First-principles data

A B atom (in B2H5; bonded to 4 H and B) of the adsorbed product of the step B2H6 → H* + B2H5* (B2H6 dissociates at its B-H bond) on bare W(110) (coverage 0.88 per nm²) was studied in r2SCAN+rVV10 (remark: the product may have lower forms), where its shortest B–H bond equals 1.19 Å, its max. B-H bond distance equals 1.33 Å, its r(B-B) equals 1.80 Å and its z − z(top heavy atom of the adsorbate-free surface) equals 3.4 Å.
the reaction Hf(NH3)F4* → Hf(NH3)F3* + F* on Hf/N-terminated HfN(100) was studied in optB88-vdW//rev-vdW-DF2 (remark: the same calculation in rev-vdW-DF2 missed its lab check), where its forward activation barrier from the adsorbed reactant equals 1.19 eV.
Within optB88-vdW//rev-vdW-DF2, the reaction NH3* + F* → NH2* + HF* on Ir(211) precovered with 12.8 F per nm² (1.09 nm² cell) (remark: the same calculation in rev-vdW-DF2 missed its lab check on clean surfaces' barriers; it binds differently on the clean surface) is found to have a ΔETS relative to the clean surface (gas-phase reference for both) of 0.56 eV.
Within r2SCAN meta-GGA, an O atom (bonded to 4 Zn; 3.99 Å from the defect) at interstitial H (charge +1; as a hydroxyl; nearest metals Zn at 2.4 Å, Zn at 2.4 Å, Zn at 2.6 Å, Ga at 2.8 Å and Zn at 2.8 Å) in amorphous In-Ga-Zn oxide (In:Ga:Zn = 1:3:6) (remark: such values missed their lab check; a learned potential made the glass; includes a lasting rearrangement of the glass) is found to have a ¹⁷O quadrupolar coupling constant C_Q of -2.40 MHz and an electric-field-gradient (EFG) asymmetry η of 0.58.
Within r2SCAN+rVV10, the reaction S-H* + TiCl4 → S-TiCl3* + HCl (first ligand exchange) on mixed SH- and H-terminated Ge(100)-(2×1), one of each on every dimer, SH all on one side of the dimer row (1.28 nm² cell) (remark: not checked against measurements) is found to have a binding energy before reaction (negative if bound) of -0.48 eV, a net reaction energy including product desorption, from separated reactants to separated products of 0.26 eV, a reaction energy at the most stable site found, from separated reactants to separated products of 0.15 eV, a reaction energy from separated reactants to adsorbed products, before desorption of 0.23 eV and an E_des (product) of 0.02 eV.
The reaction OH* + phenol → OPh* + H2O (surface group's replacement) on hydroxylated wz-ZnO(0001) with 5.6 bridging OH per nm² (1.08 nm² cell) was studied in HSE06-D3(BJ)//r2SCAN+rVV10 (remark: not checked against measurements; the polar slab has an unscreened field), where its binding energy before reaction (negative if bound) equals -1.09 eV and its reaction energy at the most stable site found, from separated reactants to separated products equals -0.69 eV.
A Sr dopant on a Hf site (SrHf) in hafnium zirconate (HfZrO4) in No. 7 (polar orthorhombic phase, Hf and Zr in alternate (001) planes, charge -1, spin 1/2, about C1 symmetry, nucleus: O with 1 O at 2.08 Å, 2 Zr at 2.19 to 2.35 Å and 2 Hf at 2.20 to 2.25 Å, 2.08 Å from the atom with the most spin) was studied in HSE06 hybrid DFT (remark: this charge is never the stable one), where its ¹⁷O A-tensor eigenvalue of smallest magnitude equals -16.4 MHz, its principal component of A(¹⁷O) with the second-largest magnitude equals -16.8 MHz, its ¹⁷O principal hyperfine coupling constant (largest in magnitude) equals -193 MHz and its core-polarisation term of the isotropic ¹⁷O HFCC equals 50.2 MHz.
A Si dangling bond (backed by three Si, a centre of the Pb family) near the interface of SiO2 layer on Si0.75Ge0.25(110) strained to match silicon in-plane (0.7 Å into the Si0.75Ge0.25 from interface 2, total charge 0, reaction: Si-H + HF → Si-F + H2) was studied in RPBE (remark: one path at one site in one model; an end point may not be fully relaxed; the products have a lower arrangement; not checked against measurements), where its final-state energy relative to the isolated neutral passivated site and gas-phase HF equals 1.13 eV.
HBr on hydroxyl-covered α-Al2O3 (1-102) with μ1-OH and bridging OH densities of 4.1 and 4.1 nm⁻², respectively (coverage 0.82 per nm², intact) was studied in HSE06-D3//r2SCAN+rVV10 (remark: not checked against measurements; at best metastable, as a reacted form is lower in r2SCAN+rVV10), where its electronic adsorption energy ΔE_ads, exothermic negative equals -0.47 eV.
Within r2SCAN + T-matrix, a Cr dopant on a Hf site (CrHf) in monoclinic hafnium dioxide (charge -1, 3 unpaired electrons) (remark: not checked against measurements; the defect's scattering is probably a little low; a charged defect's resonance can depend on the cell's size; leaves out scattering by the defect's spin or reorientation; the host's anharmonic force constants fit less well than usual) is found to have a minimum resonant phonon-scattering frequency, sharp or broad, from the phase shifts δ(ω) of 4.3 THz.
Within optB88-vdW//rev-vdW-DF2, CH2(ads) on Rh(111) precovered with cyclopentadienyl (Cp) groups at 1.9 per nm² (1.57 nm² cell) (remark: the same calculation in rev-vdW-DF2 missed its lab check on clean surfaces; the clean surface's cell may differ in width) is found to have an adsorption energy difference from the bare surface (positive if weaker) of 0.09 eV.
Within harmonic transition-state theory on r2SCAN+rVV10//rev-vdW-DF2, the reaction CH3OH* → CH3* + OH* on Mo(110) precovered with 2.3 acac per nm² (1.75 nm² cell, acac: acetylacetonate) (remark: the same calculation in rev-vdW-DF2 missed its lab check on clean surfaces' barriers; the layer rearranges into a lower form than its reference; the layer has a lower arrangement that the search missed; the barrier may be too low, as DFT didn't follow the whole path) is found to have a log10 of the reverse rate constant in s⁻¹ at 300 °C, per site at unit coverages of -11.8.